First-principles data

[HSE06] hexagonal Ti4Mg3 (P6/mmm): calculated band gap Eg = 0.00 eV
[HSE06] GaAl4Sb5 (I-4m2): calculated band gap Eg = 1.49 eV; vs expt.: Al0.8Ga0.2Sb (alloy, F-43m): band gap 1.49 eV (300 K, cast ingot, p-type 8.6e17 to 2.8e18 cm-3, optical)